InGaZnO4 (amorphous, low density, 4.75 g/cm³), Zn atom (neighbours O at 1.96, 1.97, 1.99 and 2.02 Å; nearest metal In at 2.96 Å; 2.57 Å from the defect) at interstitial H (charge +1; as a hydroxyl; nearest metals Zn at 2.6 Å, Zn at 2.6 Å and In at 3.1 Å) | r2SCAN meta-GGA (remark: such values missed their lab check; a learned potential made the glass; the sign means little, as η is near 1) | nuclear quadrupole coupling constant C_Q of ⁶⁷Zn 9.4 MHz | η_Q 0.99